At the r²SCAN on HSE06 geometries level, the Si_Hf–W_Hf pair in ordered Hf0.5Zr0.5O2 (space group #7) (polar orthorhombic phase, Hf and Zr in alternate (001) planes, charge +1, spin 1/2, about C1 symmetry, nucleus: Hf with 7 O at 2.02 to 2.29 Å, 3.75 Å from the atom with the most spin) (remark: hardly checked against measurements for such a metal; the isotropic part lacks core polarization) shows an isotropic hyperfine coupling constant of ¹⁷⁷Hf of 4.32 MHz and a ¹⁷⁷Hf anisotropic hyperfine parameter b (A∥ = a + 2b) of 0.43 MHz. According to PBEsol on HSE06 geometries, the Si_Hf–Ta_Hf pair in HfO2 (space group #29) (charge -2, spin 1/2, about C1 symmetry, nucleus: Hf with 7 O at 2.01 to 2.38 Å, 3.36 Å from the atom with the most spin) (remark: hardly checked against measurements for such a metal; the electron may be partly the host's own; the isotropic part lacks core polarization) has an isotropic hyperfine coupling constant of ¹⁷⁷Hf of 8.38 MHz and a ¹⁷⁷Hf anisotropic hyperfine parameter b (A∥ = a + 2b) of 0.26 MHz.